[DD-PBE0 on HSE06 geometries] elemental silicon (Si), substitutional manganese (Mn_Si), charge -2, spin 5/2, about Td symmetry, nucleus: Si with 4 Si at 2.34 to 2.36 Å, 5.96 Å from the atom with the most spin, mean of 12 alike (remark: the isotropic part lacks core polarization): isotropic ²⁹Si hyperfine coupling a = -3.59 MHz, axial ²⁹Si hyperfine coupling b (A∥ = a + 2b) = -0.34 MHz